Computed values

Li9Al4 (C2/m), (001) surface, 5.2 Å film; PET-OMat-S (machine-learned potential); surface energy per unit area 0.5 J m-2
In3AsSb2 (No. 44), (010) facet, 6.9 Å film; MACE-MPA-0 (machine-learned potential); surface energy per unit area 0.4 J m-2
Co2AgPd (P2/m); MACE-MPA-0 (machine-learned potential); volume per atom 14 Å³ per atom
Mo2SSe2Te (No. 11); PBE+D3(BJ); harmonic average of the effective mass of holes over crystal directions 1.141 m_e
rock-salt TiN (Fm-3m), Se substituting for N, 1 in 16; PBE; cell parameter a 4.323 Å; mean distance between the dopant and its 6 nearest neighbours 2.391 Å; change in average atomic volume 5.332 %
FeCo2Ni (No. 123); PBEsol; ΔHf 0.0 eV/atom
Ga3As2Sb (Imm2), (010) surface, 6.2 Å film; MACE-MPA-0 (machine-learned potential); surface energy per unit area 0.6 J m-2
Hf5ZrN6 (P-62m), (10-10) surface, 4.7 Å film; PBE; surface energy per unit area 2.5 J m-2
Al6N3As2P (No. 157); RPBE+D3 (remark: doubtful: it includes the strain energy of another functional's geometry); ΔHf -0.6 eV/atom
HfMoN2 (No. 187); MACE-MPA-0 (machine-learned potential); ΔHf -0.8 eV/atom
Al4TeSe2S (No. 156), antimony substituting for selenium (site 1 of 2), 1 in 8; LDA (remark: doubtful: the moment doesn't fit the electron count, so bands are partly filled on this k-mesh); computed width of the largest electronic gap close to EF 0.464 eV; computed energy of the lowest unoccupied state relative to the highest occupied state 0.000 eV
MnBi2S4 (No. 166), 2D slab, 1 layer; rev-vdW-DF2; ionization energy 5.8 eV